{"formula": "Tl₂I₄O₃", "sg": "Cm", "xc": "r2SCAN+rVV10", "net magnetic moment [μB/atom]": 0.0}
{"formula": "Cu₂ZnGa intermetallic", "sg": "P-3m1", "xc": "r²SCAN", "net magnetic moment [μB/atom]": 0.0}
{"formula": "TlGe₃TeI₅", "sg": "Pm", "xc": "optB86b-vdW", "net magnetic moment [μB/atom]": 0.0}
{"formula": "MgNa₁₂Te₃F₈", "sg": "I-43m", "xc": "r²SCAN", "net magnetic moment [μB/atom]": 0.0}